Task: estimate the LDA result for IrTi$_3$Si$_4$ [No. 6].
Answer: electronic density of states near the Fermi level (within about 0.4 eV) 0.551 states/eV per atom

Task: estimate the PBE result for Mn substituting for Co in YCoGa5 [P4/mmm] (1 in 4).
Answer: electronic density of states near the Fermi level (within about 0.4 eV) 0.380 states/eV per atom, spin polarisation near the Fermi level -8.81 %, net spin magnetisation per cell 1.12 Bohr magnetons and maximum atom-resolved spin moment 1.478 Bohr magnetons

Q: What does r2SCAN give for NbTa$_2$HfC$_4$ [No. 10]?
A: The electronic density of states near the Fermi level (within about 0.4 eV) is 0.289 states/eV per atom.

Q: What does PBEsol give for the Sb$_\text{Mo}$ defect in MoNbTi$_2$N$_4$ [No. 164] (sublattice concentration 1/4)?
A: The electronic density of states near the Fermi level (within about 0.4 eV) is 0.533 states/eV per atom.